Calculated properties

- MgTaRuPt in F-43m: hybrid DFT (HSE06) calculated Eg 0.00 eV
- RbPtO6I in P-31m: DFT-PBEsol average DOS within approximately ±0.4 eV of the Fermi level 0.491 states/eV per atom, ΔE vs. P312 order 228.0 meV/atom
- AgScSe2 in P2_12_12_1: hybrid DFT (HSE06) cell volume per atom 22.4 Å³/atom
- GaSnBi in I4mm, +1% biaxial strain in the (100) plane: rev-vdW-DF2 average DOS within approximately ±0.2 eV of the Fermi level 0.524 states/eV per atom, Fermi velocity averaged over the Fermi surface 10.48 10⁵ m/s